wurtzite ZnO, Li substitutional on Zn neighboring a Li substitutional on Zn, charge -1, spin 1/2, about C1 symmetry, nucleus: Zn with 4 O at 1.94 to 1.99 Å, 1.99 Å from the atom with the most spin | PBEsol on HSE06 geometries (remark: the isotropic part lacks core polarization) | isotropic hyperfine coupling constant of ⁶⁷Zn -15.8 MHz | b(⁶⁷Zn) (hyperfine convention A∥ = a + 2b) 2.91 MHz